Simulation summary

Compound & Space group & Case & Method & Remark & Result \\
\hline
Al(CH3)F adsorbed on the Pt (111) facet & - & - & rev-vdW-DF2 & a bond is so stretched that an adsorbate may be little more than its pieces; some starts fell apart, so it may be short-lived & nearest-neighbour Al_ads–Pt_surf distance 2.39 angstrom; nearest-neighbour C_ads–Pt_surf distance 2.11 angstrom; C–H bond length in the adsorbate 1.10 angstrom; Al–F bond length in the adsorbate 1.65 angstrom \\
alpha-alumina & - & aluminum-site zinc adjacent to aluminum-site magnesium (Zn_Al–Mg_Al), charge +1, spin 3/2, about C1 symmetry, nucleus: Zn with 5 O at 1.90 to 2.07 Å, part of the defect, 5.62 Å from the atom with the most spin & DD-PBE0 on HSE06 geometries & the isotropic part lacks core polarization & a_iso(⁶⁷Zn) -39.1 MHz; ⁶⁷Zn dipolar hyperfine coupling T (A∥ = a_iso + 2T) -4.79 MHz \\
single Zn adatom at an A step (with a square microfacet) of Rh(111) & - & - & transition-state theory on PBEsol & the same calculation in r2SCAN+rVV10 missed its lab check on barriers; the prefactor is assumed, and may be tenfold off & exchange rate per path for step descent at 25 °C 0.047 s⁻¹; exchange rate per path for step descent at 100 °C 26 s⁻¹; exchange rate per path for step descent at 250 °C 33000 s⁻¹; exchange rate per path for step descent at 400 °C 1.8e+06 s⁻¹ \\
reaction ZrCl4* + AlI3* → AlClI3* + ZrCl3* on D0₂₃-structured ZrAl3(110) with Al termination & - & - & harmonic transition-state theory on rev-vdW-DF2 & this method missed its lab check on barriers; a lower path, on which other bonds change too, may exist; a much lower path may exist; further bonds break past the saddle & base-10 logarithm of the per-site forward rate constant in s⁻¹ at 200 °C and unit coverages -10.4; base-10 logarithm of the per-site forward rate constant in s⁻¹ at 300 °C and unit coverages -6.2; base-10 logarithm of the per-site forward rate constant in s⁻¹ at 400 °C and unit coverages -3.3; log10(k_rev/s⁻¹) at 300 °C, per site at unit coverages 6.9 \\
magnesium substituting for gallium together with added hydrogen near the amorphous HfO2/amorphous InGaZnO4 interface & - & in the amorphous InGaZnO4, 3.1 Å away from interface 1 & HSE & one site in one model; involves a charge at which the stack's own anions bond to each other; its depth differs with its charge; this method missed its lab check & trap energy ET − EV for the +2/0 transition, with respect to the a-InGaZnO4 valence band 1.46 eV \\
low-density amorphous structure of InGaZnO4 at 4.75 grams per cubic centimetre & - & O atom (bonded to 1 In, 1 Ga and 1 Zn; to 1 In, 1 Ga and 2 Zn without the defect; 2.11 Å from the defect) at an O vacancy (charge +2; the missing O was bonded to 2 Ga and 2 Zn; nearest metals Ga at 1.7 Å, Zn at 2.1 Å, Ga at 2.5 Å, Zn at 2.7 Å and Ga at 3.1 Å) & HSE06 on r²SCAN geometries & such values missed their lab check; a learned potential made the glass; includes a lasting rearrangement of the glass; the sign means little, as η is near 1 & electric quadrupole coupling constant C_Q of the O-17 nucleus -4.11 MHz \\
Ge(100)-(2×1), with one SH and one H on each dimer, and every SH on the same side of the row & - & band of the Ge-S stretch of SH bonded to Ge (2 modes per cell) at the reacting site before the step S-H* + HfCl4 → S-HfCl3* + HCl, 1.3 nm² cell & rev-vdW-DF2 & - & mean bond length ⟨r⟩ of the stretching bonds 2.273 angstrom \\
a-InGaZnO (In:Ga:Zn = 5:1:3) & - & Zn atom (bonded to 4 O; to 5 O without the defect; 2.51 Å from the defect) at an O vacancy (charge +2; the missing O was bonded to 2 In and 2 Zn; nearest metals In at 2.3 Å, In at 2.5 Å, Zn at 2.5 Å, Zn at 2.7 Å and Zn at 2.8 Å) & LAK on r²SCAN geometries & such values missed their lab check; a learned potential made the glass; includes a lasting rearrangement of the glass & C_Q(⁶⁷Zn) 20.3 MHz \\
wurtzite gallium nitride & - & gallium-site palladium (Pd_Ga), charge +1, spin 1, about C3v symmetry, nucleus: N with 4 Ga at 1.93 to 1.95 Å, 4.92 Å from the atom with the most spin, mean of 6 alike & HSE & - & PAW-sphere p spin population of the atom 0.015 electrons \\
a-InGaZnO (In:Ga:Zn = 3:1:1) & - & Zn atom (neighbours O at 2.03, 2.06, 2.09, 2.12 and 2.22 Å; nearest metal In at 3.07 Å), defect-free quenched configuration #6 & HSE06 ΔSCF on r²SCAN geometries & not checked against measurements; a learned potential made the glass & Zn 2p core-level shift (CLS) from the mean Zn binding energy in the pristine film 0.13 eV \\
(101)-oriented alpha-cristobalite SiO2 with a silanol number of 4.9 OH/nm2 (all single silanols) & - & reaction O-BCl2* + H2O2 → O-BCl(OOH)* + HCl (co-reactant's ligand exchange; following O-H* + BCl3 → O-BCl2* + HCl; the grafted B is bonded to one O of the surface), A_cell = 1.63 nm² & r²SCAN+rVV10 & - & calculated E_gap (thin slab, incl. surface states, before reaction) 6.60 eV; calculated E_LUMO − E_HOMO of the thin slab in the TS configuration (surface states counted) 5.51 eV; calculated band gap of the thin slab after the reaction step (surface states included, any gas-phase product removed) 5.51 eV \\
gaseous SnClI2 & - & name: chlorodiiodotin & G0W0@ωB97X-D3(BJ)//ωB97X-D3(BJ) & not checked against measurements & binding energy of occupied level 13, counted from the highest, with levels of like energy grouped 15.7 eV; binding energy of occupied level 14, counted from the highest, with levels of like energy grouped 16.2 eV; binding energy of occupied level 15, counted from the highest, with levels of like energy grouped 21.4 eV; binding energy of occupied level 16, counted from the highest, with levels of like energy grouped 21.8 eV; binding energy of occupied level 17, counted from the highest, with levels of like energy grouped 24.8 eV \\
C2(ads) → 2 C(ads) on NiAl(100) (Al termination) & - & - & optB88-vdW//rev-vdW-DF2 & the same calculation in rev-vdW-DF2 missed its lab check; the saddle has no imaginary mode on a rigid slab & forward barrier Ea,fwd, referenced to the adsorbed reactant 2.14 eV \\
ZrSSe (S-Zr-Se from the top) on ZrS2 in the AbC AbC stacking & - & site order bottom to top, uppercase = anion, coherently strained layers & HSE06-D3(BJ) on r²SCAN+rVV10 geometries & not checked against measurements & electrostatic potential of the top vacuum region relative to the bottom one 26.7 mV \\
AlN(10-10), with one NH2 on each top Al and one H on each top N & - & N atom (in H7N3Ta; bonded to 2 H and Ta; one of 2 alike) of the adsorbed product of the step N-H* + N-Ta(NH2)4* → (N)2Ta(NH2)3* + NH3 (earlier: TaCl5 binds at N-H and loses Cl as HCl, then NH3 replaces the grafted group's Cl with NH2, releasing HCl (four times)), coverage 1.08 per nm² & r²SCAN ΔSCF on r²SCAN+rVV10 geometries & its lab check passed, but had no case like this; one NH2 had gained or lost an atom beforehand, which the equation doesn't show; the product may have lower forms & N 1s binding energy (referenced to the vacuum level of the adsorbate-free surface, calibrated to one measured line) 402.37 eV; binding energy offset of the nitrogen 1s photoemission peak from the substrate's own peak 1.50 eV; initial-state component of the N 1s binding energy shift with respect to the substrate line 0.52 eV; N 1s final-state shift vs. the substrate line 0.98 eV \\
TS1 structure for attack of H3PO4 on Ga(OH)2(H2O)-PH2 (a molecular model of GaP) leading to Ga–P cleavage in water & - & no further explicit waters, etchant at 1 mol/L, a path on which the metal first binds the new group; at this point: Ga-O forms and H transfer & B3LYP-D4/C-PCM & - & interatomic distance r(Ga-P) for the bond to the departing group 2.327 angstrom; magnitude of the imaginary frequency ν‡ 361 1/cm; forming Ga–O bond distance 2.212 angstrom; angle θ between the incipient bond and the bond to the leaving group (LG) 92 deg \\
AlIr & Pm-3m & palladium diffusing by the vacancy mechanism, occupying the Ir lattice site, associated with a missing Ir atom & r²SCAN & not checked against measurements; the ideal crystal is unstable in this method; an upper bound; activation energies built on it missed their lab check & migration energy for three-dimensional diffusion 4.85 eV; highest saddle-point energy for solute jumps, relative to the most stable solute–vacancy pair 2.91 eV \\
a-InGaZnO (In:Ga:Zn = 1:2:1) & - & 13 O atoms (those within 4 Å of the defect) at an O vacancy holding one H (charge -1; as H on metal; the missing O was bonded to 2 In, 1 Ga and 1 Zn; nearest metals Zn at 1.9 Å, In at 2.3 Å, In at 2.3 Å, Ga at 2.5 Å and In at 3.4 Å) & r²SCAN & not checked against measurements; a learned potential made the glass; it may ionize in a larger cell; metals trap two of the electrons, and in HSE06 such forms are almost never as stable as charge +1; without the cell's charged background, about 0.2 eV higher per unit of positive charge & initial-state ⟨EB(defect) − EB(no defect)⟩ for the O 1s level of the same atoms -0.10 eV \\
2H-WSe2 (P63/mmc) with F on 1% of the Se sites (3.2×10²⁰ cm⁻³) & - & bulk layered crystal, periodic array of neutral dopants, at the undoped r2SCAN+rVV10 lattice, a competing form, site symmetry 3m & r²SCAN+rVV10 & not checked against measurements & energy relative to the preferred form with site symmetry m 0.23 eV; mean nearest-neighbour distance of fluorine 2.307 angstrom; displacement of the F atom from its ideal lattice site 0.33 angstrom; total magnetic moment per dopant 0.99 μ_B \\
MoO2Br2 adsorbed on the Mo(321) surface precovered with 5.4 × 10^14 Al atoms/cm² & - & slab cell with a surface area of 1.11 nm² & RPBE//rev-vdW-DF2 & the same calculation in rev-vdW-DF2 missed its lab check on clean surfaces; it may split as it lands & adsorbate binding energy (negative = attractive) -3.28 eV \\
the reaction CCHN* → CHC* + N* on Co/Si-terminated CoSi2(110) & - & - & rev-vdW-DF2 & - & TS C···N distance (bond cleavage) 2.14 angstrom; absolute value of the transition-state imaginary frequency, frozen slab 282 1/cm; net Bader charge of the adsorbate at the transition state -3.43 e; ΔZPE‡ (forward) -0.07 eV \\
Cu2Al3 & P-3m1 & O at a vacancy of Cu near Cu on Al's site, replacing one 1a Al atom & GGA-PBEsol & not checked against measurements & formation energy referenced to interstitial O beside a vacancy on the 1an Al site -1.00 eV \\
gallium zinc oxide (amorphous, 1 Ga per 1 Zn) & - & Ga atom (bonded to 4 O; 3.55 Å from the defect) (the lower in coupling of 2 such) at interstitial H (charge +1; as a hydroxyl; nearest metals Zn at 2.4 Å, Ga at 2.4 Å, Zn at 2.4 Å, Ga at 2.6 Å and Zn at 3.0 Å) & r²SCAN & such values missed their lab check; a learned potential made the glass & ⁷¹Ga QCC (C_Q) -8.8 MHz; ηQ 0.37 \\
a-InGaZnO (In:Ga:Zn = 3:1:2) & - & Zn atom (neighbours O at 1.91, 1.98 and 2.00 Å; H at 1.67 Å; nearest metal Zn at 2.86 Å; 1.67 Å from the defect) at an O vacancy holding one H (charge -1; as H on metal; the missing O was bonded to 1 In and 2 Zn; nearest metals Zn at 1.8 Å, In at 1.9 Å, Zn at 1.9 Å, In at 3.1 Å and Ga at 3.5 Å) & r²SCAN ΔSCF & not checked against measurements; a learned potential made the glass; it may ionize in a larger cell; metals trap two of the electrons, and in HSE06 such forms are almost never as stable as charge +1; without the cell's charged background, about 0.2 eV higher per unit of positive charge & Zn 2p core-level shift (CLS) from the mean Zn binding energy in the pristine film -0.02 eV \\